Calculated properties

When the reaction [C5H6O2]H* + Ru(EtCp)(NC4H4) → [C5H6O2]Ru(NC4H4)* + EtCpH (Ru(EtCp)(NC4H4) = (ethylcyclopentadienyl)(pyrrolyl)ruthenium) at a full inhibitor layer of acetylacetone (enol) (bound by Hacac → C5H7O2* + ½ H2; 2.5 per nm²) on clean Ru(0001) surface (at a gas pressure of 10 Pa, in a 1.57 nm² simulation cell) is calculated with transition-state theory on rev-vdW-DF2//r²SCAN+rVV10 (remark: not checked against measurements; from a constrained structure, not a true saddle; the final products' energy is unknown; with estimated vibrations), the log10 of the net rate per site in s⁻¹ at 150 °C, for this reaction in the absence of competing ones is -37.0, the log10 of the net rate per site in s⁻¹ at 250 °C, for this reaction in the absence of competing ones is -30.1 and the log10 of the net rate per site in s⁻¹ at 350 °C, for this reaction in the absence of competing ones is -25.5.
We ran transition-state theory on ωB97M-V//r²SCAN+rVV10 on the reaction [C2H3O2]* + HfCp2Me2 → Me* + [C2H3O2]Hf(C5H5)2Me* (HfCp2Me2 = bis(cyclopentadienyl)dimethylhafnium) at a full inhibitor layer of acetic acid (bound by AcOH + OH* → C2H3O2* + H2O; 6.7 per nm²), less one molecule per cell, on amorphous HfO2 surface with an OH density of 6.7 nm⁻² (at a gas pressure of 10 Pa, in a 1.19 nm² simulation cell) (remark: not checked against measurements; an unconfirmed saddle; one patch of a glass that a learned potential made; the product can fall back, so it assumes a further step that takes 1 s; with estimated vibrations) and found that its log10 of the net rate per site in s⁻¹ at 150 °C, for this reaction in the absence of competing ones is -20.1, its log10 of the net rate per site in s⁻¹ at 250 °C, for this reaction in the absence of competing ones is -19.2 and its log10 of the net rate per site in s⁻¹ at 350 °C, for this reaction in the absence of competing ones is -18.6.
When the reaction Ru(tmm)(CO)3 → Ru(tmm)(CO)2* + CO (Ru(tmm)(CO)3 = tricarbonyl(trimethylenemethane)ruthenium) at a full inhibitor layer of butanoic acid (bound by nPrCOOH + OH* → C4H7O2* + H2O; 3.4 per nm²), less one molecule per cell, on amorphous SiO2 surface with an OH density of 4.1 nm⁻² (at a gas pressure of 10 Pa, in a 1.45 nm² simulation cell) is calculated with transition-state theory on r²SCAN+rVV10 (remark: not checked against measurements; an unconfirmed saddle; one patch of a glass that a learned potential made; the slab has a lower form; with estimated vibrations), the log10 of the net rate per site in s⁻¹ at 150 °C, for this reaction in the absence of competing ones is -15.2, the log10 of the net rate per site in s⁻¹ at 250 °C, for this reaction in the absence of competing ones is -12.6 and the log10 of the net rate per site in s⁻¹ at 350 °C, for this reaction in the absence of competing ones is -10.8.
When the reaction O-H* + Ru(tmm)(CO)3 → O-Ru(CO)3(tmm·H)* (Ru(tmm)(CO)3 = tricarbonyl(trimethylenemethane)ruthenium) at a full inhibitor layer of (dimethylamino)trimethylsilane (bound by SiMe3(NMe2) + H* → SiC3H9* + C2H7N; 2.8 per nm²), less one molecule per cell, on Cu2O(100) with bridging OH at an areal density of 5.6/nm², standing in for copper's native oxide (at a gas pressure of 10 Pa, in a 1.43 nm² simulation cell) is calculated with transition-state theory on optB88-vdW//r²SCAN+rVV10 (remark: not checked against measurements; the product can fall back, so it assumes a further step that takes 1 s; with estimated vibrations), the log10 of the net rate per site in s⁻¹ at 150 °C, for this reaction in the absence of competing ones is -13.3, the log10 of the net rate per site in s⁻¹ at 250 °C, for this reaction in the absence of competing ones is -13.4 and the log10 of the net rate per site in s⁻¹ at 350 °C, for this reaction in the absence of competing ones is -13.5.
When the reaction Mo(CO)6 → Mo(CO)5* + CO at a full inhibitor layer of (dimethylamino)trimethylsilane (bound by SiMe3(NMe2) + H* → SiC3H9* + C2H7N; 2.7 per nm²) on amorphous Al2O3 with 7.2 OH per nm² (1.11 nm² cell, gas at 10 Pa) is calculated with transition-state theory on ωB97M-V//r²SCAN+rVV10 (remark: not checked against measurements; from a constrained structure, not a true saddle; one patch of a glass that a learned potential made; the separated products may be too high; the slab has a lower form; with estimated vibrations), the log10 of the net rate per site in s⁻¹ at 150 °C, for this reaction in the absence of competing ones is -16.0, the log10 of the net rate per site in s⁻¹ at 250 °C, for this reaction in the absence of competing ones is -13.0 and the log10 of the net rate per site in s⁻¹ at 350 °C, for this reaction in the absence of competing ones is -11.0.
When the reaction Mo(CO)6 → Mo(CO)5* + CO on a-Si3N4 surface bearing 4.3 NH2 groups and 4.3 NH groups per nm² (at a gas pressure of 10 Pa, in a 1.16 nm² simulation cell) is calculated with transition-state theory on HSE06-D3(BJ)//r²SCAN+rVV10 (remark: r2SCAN+rVV10 missed its lab check on sticking probabilities; its edge-sharing tetrahedra may be unusually reactive; one patch of a glass that a learned potential made; the slab has a lower form), the log10 of the net rate per site in s⁻¹ at 150 °C, for this reaction in the absence of competing ones is -6.9, the log10 of the net rate per site in s⁻¹ at 250 °C, for this reaction in the absence of competing ones is -5.7, the log10 of the net rate per site in s⁻¹ at 350 °C, for this reaction in the absence of competing ones is -4.8 and the log10 of the net rate per site in s⁻¹ at 450 °C, for this reaction in the absence of competing ones is -4.1.
We ran transition-state theory on rev-vdW-DF2//r²SCAN+rVV10 on the reaction thiophene → C4H3S* + H* (by C-H scission) on bare Cu(111) (0.88 nm² cell, gas at 10 Pa) (remark: this method missed its lab check on sticking probabilities; assumes that the H is carried off) and found that its log10 of the net rate per site in s⁻¹ at 150 °C, for this reaction in the absence of competing ones is -7.1, its log10 of the net rate per site in s⁻¹ at 250 °C, for this reaction in the absence of competing ones is -5.6, its log10 of the net rate per site in s⁻¹ at 350 °C, for this reaction in the absence of competing ones is -4.5 and its log10 of the net rate per site in s⁻¹ at 450 °C, for this reaction in the absence of competing ones is -3.7.
When the reaction MoOF4 → MoOF3* + F* at a full inhibitor layer of acetylacetone (enol) (bound by Hacac → C5H7O2* + ½ H2; 3.3 per nm²) on clean Mo(110) surface (at a gas pressure of 10 Pa, in a 1.54 nm² simulation cell) is calculated with transition-state theory on r²SCAN+rVV10 (remark: not checked against measurements; each molecule is taken to wait as the bound ion; from a constrained structure, not a true saddle; other bonds change too; the adsorbed precursor is ionized, so this holds only at about one per cell; the product can fall back, so it assumes a further step that takes 1 s; the top may be a constrained point on the way into the layer; with estimated vibrations), the log10 of the net rate per site in s⁻¹ at 250 °C, for this reaction in the absence of competing ones is -2.2, the log10 of the net rate per site in s⁻¹ at 400 °C, for this reaction in the absence of competing ones is -4.2 and the log10 of the net rate per site in s⁻¹ at 550 °C, for this reaction in the absence of competing ones is -5.8.
When the reaction O-H* + Ru(EtCp)2 → O-Ru(EtCp)* + EtCpH (Ru(EtCp)2 = bis(ethylcyclopentadienyl)ruthenium) at a full inhibitor layer of (dimethylamino)trimethylsilane (bound by SiMe3(NMe2) + H* → SiC3H9* + C2H7N; 3.4 per nm²), less one molecule per cell, on amorphous InGaZnO4 surface with an OH density of 6.9 nm⁻² (at a gas pressure of 10 Pa, in a 1.16 nm² simulation cell) is calculated with transition-state theory on rev-vdW-DF2//r²SCAN+rVV10 (remark: not checked against measurements; one patch of a glass that a learned potential made; the slab has a lower form; with estimated vibrations), the log10 of the net rate per site in s⁻¹ at 150 °C, for this reaction in the absence of competing ones is -44.1, the log10 of the net rate per site in s⁻¹ at 250 °C, for this reaction in the absence of competing ones is -36.0 and the log10 of the net rate per site in s⁻¹ at 350 °C, for this reaction in the absence of competing ones is -30.5.
We ran transition-state theory on r²SCAN+rVV10 on the reaction HfCp(NMe2)3 → C11H22HfN3* + H* (by C-H scission; HfCp(NMe2)3 = (cyclopentadienyl)tris(dimethylamido)hafnium) at a full inhibitor layer of butylphosphonic acid (bound by BuPO3H2 → PC4H10O3* + ½ H2; 5.4 per nm²) on clean W(110) surface (at a gas pressure of 10 Pa, in a 1.48 nm² simulation cell) (remark: not checked against measurements; a surface atom is drawn up, over an unknown barrier; from a constrained structure, not a true saddle; the final products' energy is unknown; with estimated vibrations) and found that its log10 of the net rate per site in s⁻¹ at 150 °C, for this reaction in the absence of competing ones is -118.8, its log10 of the net rate per site in s⁻¹ at 250 °C, for this reaction in the absence of competing ones is -97.5 and its log10 of the net rate per site in s⁻¹ at 350 °C, for this reaction in the absence of competing ones is -83.0.
We ran transition-state theory on r²SCAN+rVV10 on the reaction Mo(cht)(CO)3 → C10H7MoO3* + H* (by C-H scission, on the surface's metal atoms; Mo(cht)(CO)3 = tricarbonyl(cycloheptatriene)molybdenum) at a full inhibitor layer of butanethiol (bound by BuSH → C4H9S* + ½ H2; 5.6 per nm²) on bare TiN(100) (1.78 nm² cell, gas at 10 Pa) (remark: not checked against measurements; from a constrained structure, not a true saddle; its electronic state is in doubt; other bonds change too; the final products' energy is unknown; the inhibitors move aside, over an unknown barrier; the reference layer relaxed to a lower form; with estimated vibrations) and found that its log10 of the net rate per site in s⁻¹ at 150 °C, for this reaction in the absence of competing ones is -80.2, its log10 of the net rate per site in s⁻¹ at 250 °C, for this reaction in the absence of competing ones is -65.5 and its log10 of the net rate per site in s⁻¹ at 350 °C, for this reaction in the absence of competing ones is -55.5.
When the reaction Hf(NMe2)4 → Hf(NMe2)3* + NMe2* (Hf(NMe2)4 = tetrakis(dimethylamido)hafnium) on clean C54-TiSi2(001) (at a gas pressure of 10 Pa, in a 1.57 nm² simulation cell) is calculated with transition-state theory on rev-vdW-DF2//r²SCAN+rVV10 (remark: this method missed its lab check on sticking probabilities; the product can fall back, so it assumes a further step that takes 1 s; the slab has a lower form), the log10 of the net rate per site in s⁻¹ at 150 °C, for this reaction in the absence of competing ones is 3.0, the log10 of the net rate per site in s⁻¹ at 250 °C, for this reaction in the absence of competing ones is 2.6, the log10 of the net rate per site in s⁻¹ at 350 °C, for this reaction in the absence of competing ones is 2.3 and the log10 of the net rate per site in s⁻¹ at 450 °C, for this reaction in the absence of competing ones is 2.1.
When the reaction Ru(tmm)(CO)3 → RuC7H6O3* (in which the surface's Si-N bond parts; Ru(tmm)(CO)3 = tricarbonyl(trimethylenemethane)ruthenium) on amorphous Si2N2O with 1.7 NH2, 3.4 OH and 3.4 NH per nm² (1.18 nm² cell, gas at 10 Pa) is calculated with transition-state theory on rev-vdW-DF2//r²SCAN+rVV10 (remark: this method missed its lab check on sticking probabilities; its edge-sharing tetrahedra may be unusually reactive; one patch of a glass that a learned potential made; the slab has a lower form; with estimated vibrations), the log10 of the net rate per site in s⁻¹ at 150 °C, for this reaction in the absence of competing ones is -18.4, the log10 of the net rate per site in s⁻¹ at 250 °C, for this reaction in the absence of competing ones is -15.1, the log10 of the net rate per site in s⁻¹ at 350 °C, for this reaction in the absence of competing ones is -12.8 and the log10 of the net rate per site in s⁻¹ at 450 °C, for this reaction in the absence of competing ones is -11.4.